[r2SCAN meta-GGA] Li2MgSnS4 (I-4), 119Sn Mössbauer spectrum: isomer shift (IS) at the Sn site relative to CaSnO3 or SnO2 = 1.26 mm/s, Sn quadrupole splitting = 0.02 mm/s, V_zz at the Sn nucleus = -0.193 ×10²¹ V/m², EFG asymmetry parameter η at the Sn site = 0.00
[r2SCAN meta-GGA] MgRh2IrO6 (R3): average partial charge on magnesium by Bader partitioning = 1.76 e, average partial charge on rhodium by Bader partitioning = 1.37 e, average partial charge on iridium by Bader partitioning = 1.75 e, average partial charge on oxygen by Bader partitioning = -1.04 e
[r2SCAN meta-GGA] YZr4S8 (R-3m): volume per atom = 22.7 Å3/atom
[r2SCAN+rVV10] LiPaBr6 (C2): Pa 6d electron count per atom (filled states) = 2.6, Pa 5f electron count per atom (filled states) = 1.6, band center ε_5f − E_VBM of occupied Pa states = -1.06 eV, Br 4p electron count per atom (filled states) = 5.2, band center ε_4p − E_VBM of occupied Br states = -1.42 eV
[r2SCAN meta-GGA] LiMg4Ru2H13 (P63/mmc): C11 = 137 GPa, C12 = 32.9 GPa, C13 = 34.1 GPa, C33 = 123 GPa, C44 = 40.9 GPa
[r2SCAN meta-GGA] SrGe7P12 (R-3): minimum P–P interatomic distance = 2.20 Å, Ge–P nearest-neighbor distance = 2.30 Å, Sr–P nearest-neighbor distance = 3.47 Å
[r2SCAN meta-GGA] Sr3LaAl3TaO12 (Cmmm): ΔH_f = -3.29 eV atom⁻¹
[r2SCAN meta-GGA] SrCdAsF (P4/nmm): volume per atom = 21.2 Å3/atom
[r2SCAN meta-GGA] Fe2Ir (C2/m): ΔH_f = -0.11 eV atom⁻¹
[r2SCAN + SOC] Ba3Ta2S8 (P2/m): spin-splitting energy ΔE (VB) = 0.00 meV, spin-splitting parameter α of the valence band = 0.00 eV Å, spin-splitting energy ΔE (CB) = 0.00 meV, spin-splitting coefficient α_CB = 0.00 eV Å
[r2SCAN meta-GGA] Hf2Ni2AlSb (I-42d): energy offset between the first and second valence bands = 0.00 eV
[r2SCAN+rVV10] Cs2OsO2Br4 (I4/mmm): V_zz at the Cs nucleus = -4.45 ×10²¹ V/m², EFG asymmetry parameter η at the Cs site = 0.00, abs(C_Q) for Cs = 0.369 MHz, max. NQR freq. (Cs) = 0.079 MHz, V_zz at the O nucleus = -9.15 ×10²¹ V/m², EFG asymmetry parameter η at the O site = 0.00
[r2SCAN meta-GGA] Ba3Pt3Sn (Cmcm): ε_2^inter(0.5 eV) = 57, ε_2^inter(0.75 eV) = 29, ε_2^inter(1 eV) = 18, ε_2^inter(1.25 eV) = 13, ε_2^inter(1.5 eV) = 13, ε_2^inter(2 eV) = 14
[r2SCAN+U] CuFeO(PO4) (Pnma): bulk modulus B_0 = 152 GPa
[r2SCAN meta-GGA] FrSc(SeO4)2 (P-3): in-plane electron effective mass m*_ab = 1.4 m_e, m_e*[001] = 32 m_e
[r2SCAN meta-GGA] YCoSn2 (Immm): 4d-projected local density of states at the Fermi level per eV per yttrium atom = 0.40, 3d-projected local density of states at the Fermi level per eV per cobalt atom = 0.77, 5s-projected local density of states at the Fermi level per eV per tin atom = 0.025, 5p-projected local density of states at the Fermi level per eV per tin atom = 0.17
[r2SCAN+rVV10] HfS2I2 (C2/m): ΔH_f = -1.05 eV atom⁻¹
[r2SCAN meta-GGA] Cu6AgAu5 (Cmmm): average interband dielectric loss factor ε″ over the 800–2500 nm band = 9.4
[r2SCAN meta-GGA] LaAg2F8 (I422): Ag–F nearest-neighbor distance = 2.00 Å, La–F nearest-neighbor distance = 2.43 Å
[r2SCAN meta-GGA] PtSi (Cmcm): V_zz at the Si nucleus = 3.31 ×10²¹ V/m², EFG asymmetry parameter η at the Si site = 0.87
[r2SCAN meta-GGA] Y3Zn4Ga4 (Immm): average atomic basin volume of yttrium from Bader analysis = 16.3 Å^3, average atomic basin volume of zinc from Bader analysis = 17.3 Å^3, average atomic basin volume of gallium from Bader analysis = 22.2 Å^3
[r2SCAN+rVV10] C10H10Cl2CuN2 (P21/c): C 2p electron count per atom (filled states) = 2.9, band center ε_2p − E_VBM of occupied C states = -5.47 eV, Cl 3p electron count per atom (filled states) = 5.6, band center ε_3p − E_VBM of occupied Cl states = -1.81 eV
[r2SCAN meta-GGA] Zr2CoZn (P4/mmm): average interband dielectric loss factor ε″ over the 800–2500 nm band = 34
[r2SCAN meta-GGA] Ti4SnC3 (P63/mmc): average atomic basin volume of titanium from Bader analysis = 8.8 Å^3, average atomic basin volume of tin from Bader analysis = 25.4 Å^3, average atomic basin volume of carbon from Bader analysis = 13.1 Å^3